* a-SiO₂ (4.1 OH/nm²), bis(cyclopentadienyl)dimethylhafnium adsorbed on a full inhibitor layer of (dimethylamino)trimethylsilane (bound by SiMe3(NMe2) + H* → SiC3H9* + C2H7N; 2.8 per nm²), less one molecule per cell,, surface cell area 1.45 nm²: transition-state theory on optB88-vdW//r2SCAN+rVV10 (remark: not checked against measurements; one patch of a glass that a learned potential made; the slab has a lower form; with estimated vibrations) Arrhenius E_a for molecular desorption at 250 °C 0.92 eV, log10 of the rate constant for non-dissociative desorption in s⁻¹ at 150 °C 6.8, log10 of the rate constant for non-dissociative desorption in s⁻¹ at 250 °C 8.9, log10 of the rate constant for non-dissociative desorption in s⁻¹ at 350 °C 10.3
* bare Ru(0001) slab, (cyclopentadienyl)tris(dimethylamido)hafnium adsorbed on a full inhibitor layer of butylphosphonic acid (bound by BuPO3H2 → PC4H10O3* + ½ H2; 5.7 per nm²), surface cell area 1.57 nm²: transition-state theory on r2SCAN+rVV10 (remark: not checked against measurements; the reference layer relaxed to a lower form; with estimated vibrations) Arrhenius E_a for molecular desorption at 250 °C 0.64 eV, log10(A_des / s⁻¹) for molecular desorption at 250 °C 19.1, log10 of the rate constant for non-dissociative desorption in s⁻¹ at 150 °C 11.5, log10 of the rate constant for non-dissociative desorption in s⁻¹ at 250 °C 13.0
* amorphous Si3N4 with 4.3 NH2 and 4.3 NH per nm², 1,2-ethanedithiol adsorbed, 1.16 nm² cell: transition-state theory on ωB97M-V//r2SCAN+rVV10 (remark: not checked against measurements; one patch of a glass that a learned potential made; the slab has a lower form) Arrhenius E_a for molecular desorption at 250 °C 0.71 eV, log10 of the rate constant for non-dissociative desorption in s⁻¹ at 150 °C 8.0, log10 of the rate constant for non-dissociative desorption in s⁻¹ at 250 °C 9.7, log10 of the rate constant for non-dissociative desorption in s⁻¹ at 350 °C 10.7, log10 of the rate constant for non-dissociative desorption in s⁻¹ at 450 °C 11.5
* bare W(110) slab, 1,3-diisopropylimidazol-2-ylidene adsorbed, surface cell area 1.13 nm²: transition-state theory on rev-vdW-DF2//r2SCAN+rVV10 (remark: this method missed its lab check on desorption) Arrhenius E_a for molecular desorption at 250 °C 3.55 eV, log10 of the rate constant for non-dissociative desorption in s⁻¹ at 150 °C -22.3, log10 of the rate constant for non-dissociative desorption in s⁻¹ at 250 °C -14.2, log10 of the rate constant for non-dissociative desorption in s⁻¹ at 350 °C -8.7, log10 of the rate constant for non-dissociative desorption in s⁻¹ at 450 °C -4.8